Compound	Symmetry	Case	Theory	Remark	Result
Ca₆ZnAl	C2/m	neutral Zn self-interstitial (Znᵢ), 32-atom cell	HSE12s	-	density of states within about 0.4 eV of the Fermi level 0.645 states/eV per atom
(112̄0)-oriented Ru₂Co₂NiAl₅ surface	R3̄m	6.1 Å film	HSE06	-	work function 4.73 eV
Mn₂Fe₄CoNi₄Pd	Pmm2	-	HSE03	-	net magnetic moment 2.02 μB/atom
Cs2SrMgBi2	P-4m2	-	HSE06	-	computed band gap 1.07 eV
PdSe	R3m	-	r2SCAN	-	density of states within about 0.2 eV of the Fermi level 0.457 states/eV per atom
RuCu₈	I4/mmm	-	HSE06	-	formation energy 0.16 eV/atom
(112̄0)-oriented CaHgI₂ surface	R3̄m	6.6 Å film	WC	-	electron affinity 1.84 eV
NaBa₂RuO₆	-	(110) surface slab, about 12 Å thick, with N for the outermost O	r2SCAN	-	net magnetic moment 0.00 μB/atom
Ti2AlN	P63/mmc	P substituting for N, 1 in 8	BEEF-vdW	-	density of states within about 0.4 eV of the Fermi level 0.469 states/eV per atom
WTi₃Mo₂C₆	C2/m	-	r2SCAN+SOC	doubtful: it includes the strain energy of another functional's geometry	formation energy -0.57 eV/atom
Ta2Nb2CN	P3m1	(11-20) surface, 7.8 Å film	HISS	doubtful: it includes the strain energy of another functional's geometry	surface energy 3.45 J/m2
Sc₅ZrP₆	C2/m	-	PBEsol	doubtful	density of states within about 0.4 eV of the Fermi level 0.214 states/eV per atom
SiN₂	Pa3̄	Ga-for-N substitution (Ga_N), 1 in 32	HSE06	-	computed widest gap near the Fermi level 2.473 eV; computed gap between filled and empty levels 1.602 eV; net spin moment of the cell 2 μB; largest spin moment on one atom 0.158 μB
NiSnBi	-	(112̄0) surface slab, about 8 Å thick (on the ordered crystal's own axes), with Sb for the outermost Sn	PBEsol	-	work function 4.32 eV
PbCd₂ZnSe₄	Cm	-	HSEsol	-	mean electron effective mass 0.20 m_e
Cu₆Al	R3̄m	-	BEEF-vdW	doubtful: it includes the strain energy of another functional's geometry	formation energy 0.00 eV/atom
YScPd2Ga2	P-3m1	-	r2SCAN	-	volume 18.6 Å³/atom
(101̄0)-oriented Ca₂PdAl₃ surface	P6₃/mmc	14.5 Å film	r2SCAN+SOC	-	work function 2.93 eV
Mo3VTeSSe6	Pm	-	PBEsol+DMFT	-	largest lasting moment of a d shell in the paramagnet 0.386 μB; largest instantaneous moment of a d shell 1.846 μB; mass enhancement of the quasiparticles 1.262
Y₂ZnSn	P1̄	In-for-Sn substitution (In_Sn), 1 in 8	PBEsol	-	density of states within about 0.4 eV of the Fermi level 0.967 states/eV per atom
(110)-oriented AgSn₄Se₅ surface	I4/m	6.5 Å film	PBEsol	-	work function 4.32 eV
hexagonal tungsten disilicide	P6₂22	Ru-for-W substitution (Ru_W), 1 in 9	HSE06	-	computed gap between filled and empty levels 0.000 eV
BSeS	P1̄	neutral Li interstitial (Liᵢ), 36-atom cell	mBEEF	-	net spin moment of the cell 1 μB; largest spin moment on one atom 0.359 μB
(100)-oriented EuGa₂Al₂ surface	I4/mmm	4.2 Å film	PET-OMat-S (machine-learned potential)	-	surface energy 0.83 J/m2